Computed values

| Compound | Space group | System | Theory | Remark | Rigid ΔW_sep per Ti atom (doped minus pure crystal) [eV] | Ideal cleavage strength (rigid separation, estimated at the opening where the r2SCAN stress peaks) [GPa] | Relative change in peak traction compared with the pure crystal, estimated at the r2SCAN peak opening [%] |
|---|---|---|---|---|---|---|---|
| molybdenum | Im-3m, No. 229 | cleavage fracture on a (100) plane decorated with Ti_Mo substitutional defects, Ti areal density 2.52 nm⁻², i.e. 1 per 4 in-plane primitive cells, uncharged cell, interlayer spacing 1.58 Å at the cut | r2SCAN+rVV10 on r2SCAN geometries | not checked against measurements; r2SCAN probably overstates the clean faces' magnetism | -0.46 | 44.6 | 0.0 |